Crystal, Space group, Case, Functional, Remark, Result
"fluorinated monoclinic HfO2(-111), with 18.3 F per nm²", -, "C atom (in C2H6, which has no bond to the surface; bonded to 3 H and C; one of 2 alike) of reacted AlMe3 (split into CH3Al (on F) and C2H6 (with no bond to the surface)), coverage 0.76 per nm²", PBEsol ΔSCF on r2SCAN+rVV10 geometries, "not checked against measurements; the surface is metastable, as it has a lower form; other products may be lower", shift in C 1s binding energy from that of C bonded to 3 H and Al in gaseous trimethylaluminum (TMA) 1.15 eV
the gas-phase dissociative ionization e⁻ + NHF → NF⁺ + H + 2 e⁻, -, -, B2GP-PLYP-D3(BJ)//ωB97X-D3(BJ), not checked against measurements, thermodynamic threshold (T = 0 K) 15.37 eV
the gas-phase dissociation TeMe(SMe) → Te(SMe) + CH3, -, -, CCSD(T)//ωB97X-D3(BJ), not checked against measurements, "bond strength (BDE, 0 K) 2.14 eV"
InGaZnO₄ in a low-density amorphous state at 5.53 g/cm³, -, "In atom (bonded to 5 O; to 6 O without the defect; 2.49 Å from the defect) at an O vacancy (charge +2; the missing O was bonded to 3 In and 1 Ga; nearest metals In at 1.7 Å, Ga at 2.5 Å, In at 2.5 Å, In at 2.6 Å and Zn at 3.0 Å)", LAK on r2SCAN geometries, "such values missed their lab check, which had only other elements; a learned potential made the glass; includes a lasting rearrangement of the glass", C_Q(¹¹⁵In) -248 MHz
"t-ZrO₂ (101) slab in vacuum (P42/nmc, 6 cation layers)", -, "indexed on a 3.6 × 3.6 × 5.2 Å cell, bare, doped with 1 Ge for Zr per 45 Å² cell, dopants in the outermost cation layer", r2SCAN+rVV10, this method missed its lab check, segregation energy from the film's middle (negative if favorable) 0.014 eV per Ge
gas-phase reaction HfCl3(StBu) → HfCl3 + StBu, -, -, a collision-limit estimate on r2SCAN-D4//PBE0-D3(BJ), not checked against measurements, common logarithm of an upper bound on the high-pressure-limit rate constant in s⁻¹ at 200 °C -22.0; common logarithm of an upper bound on the high-pressure-limit rate constant in s⁻¹ at 300 °C -14.8; common logarithm of an upper bound on the high-pressure-limit rate constant in s⁻¹ at 400 °C -9.7
HfN, Fm3̄m, hydrogen trapped by the nitrogen vacancy, RPBE on rescaled r2SCAN geometries, not checked against measurements, log₁₀ cv for 50% H trapping at 100 °C (cv in vacancies per host atom) -22.8; log₁₀ cv for 50% H trapping at 400 °C (cv in vacancies per host atom) -12.8; log₁₀ cv for 50% H trapping at 800 °C (cv in vacancies per host atom) -8.3
Pd₂Si, P6̄2m, stoichiometric crystal, r2SCAN + transition-state theory with r2SCAN vibrations, "this method missed its lab check on diffusion in compounds; the vibrations may not be converged with the k-points; a lower path may exist; may depend on the cell's size; the crystal distorts easily, so it may depend on the cell; may be far off, as the crystal is nearly unstable", "log10 of the mass-transport (not tracer) diffusion coefficient of whole formula units in cm²/s at 100 °C in the basal plane -44.4; log10 of the mass-transport (not tracer) diffusion coefficient of whole formula units in cm²/s at 300 °C in the basal plane -30.2; log10 of the mass-transport (not tracer) diffusion coefficient of whole formula units in cm²/s at 400 °C in the basal plane -26.2; D0,⟂c(formula unit), net transport, not tracer 0.0006 cm²/s"
gas-phase dissociative electron attachment e⁻ + W(CO)5(NCMe) → W(CO)5⁻ + MeCN, -, NCMe: acetonitrile, ωB97M-V//ωB97X-D3(BJ), not checked against measurements, thermodynamic threshold (T = 0 K) -0.62 eV
diamond-cubic Ge, -, "Zr(Ge) defect, neutral, Zr relaxed off the site, 1e20 defects/cm³", PBEsol (partly with r2SCAN force constants) + T-matrix and Boltzmann transport, "the same calculation in r2SCAN missed its lab check; from a small supercell, whose images affect the defect strongly; the host's gap nearly or wholly closes in this functional", "lattice thermal conductivity suppression (1 − κL/κL,0) at 300 K 51 %; excess thermal resistivity at 300 K 21 m K/kW"
ligand dissociation MoO₂(acac)* → acac* + MoO₂* on the (110) facet of Mo, -, acac: acetylacetonate, RPBE//rev-vdW-DF2, "the barrier may be too low, as DFT didn't follow the whole path; an earlier saddle may be higher", transition-state energy relative to the adsorbed reactant 0.42 eV
elementary step C₂H₆* → C₂H₅* + H* at the Co/Si-terminated (110) surface of CoSi₂, -, -, RPBE//rev-vdW-DF2, "the reactant is unbound in this method, so this means little", transition-state energy relative to the adsorbed reactant 1.15 eV
"Hf₀.₅Zr₀.₅O₂, polar orthorhombic phase (Pca21)", -, "(001) film at +2% biaxial strain, one quasi-random Hf16Zr16O64 cell, uniform polarization reversal with oxygen crossing the cation planes, through Pbcm", r2SCAN meta-GGA, not checked against measurements, polarization reversal barrier 173.6 meV per formula unit; half the switched polarization along c 72.5 μC/cm²
"initially bare Ni(111), after adsorbing 14.4 Cl per nm²", -, 0.62 nm² cell, r2SCAN+rVV10, "a rebuilt layer, which a real surface needn't reach; its electronic state is in doubt", "mean net atomic charge (Bader) before modification, surface Ni that gains 1 added Cl neighbours -0.04 e; avg. Bader partial charge, surface Ni carrying 1 added Cl, after modification 0.21 e; initial mean bond distance to back-bonded Ni neighbours, intact bonds, for surface Ni that takes up 1 added Cl 2.445 Å; mean Ni–Ni back-bond length after modification, intact back bonds of surface Ni bonded to 1 added Cl 2.442 Å"
gas-phase dissociative ionization e⁻ + BMe(OtBu) → B(OtBu)⁺ (as loosely held pieces) + CH3 + 2 e⁻, -, -, PBE0-D3(BJ)//ωB97X-D3(BJ), not checked against measurements, thermodynamic threshold (T = 0 K) 10.59 eV
Si-terminated C54-TiSi₂(111) with an adlayer of CH₃O, -, 1.36 nm² cell, RPBE//rev-vdW-DF2, not checked against measurements, "mean energy of formation per adspecies at a surface density of 0.7 nm⁻², relative to CH₄(g), H₂O(g) and H₂(g) 0.86 eV"